Computed values

According to HSE06, Ir substituting for V in WV2O6 [P42/mnm] (1 in 8) has a DOS within ~0.4 eV of EF of 0.000 states/eV per atom, a total spin magnetic moment of the cell of 14 μ_B and a largest atomic spin magnetic moment of 1.662 μ_B.

According to HSEsol, a Mo-for-Al substitution (site 2 of 2) in D022 titanium trialuminide (1 out of 27) has a DOS within ~0.4 eV of EF of 0.364 states/eV per atom.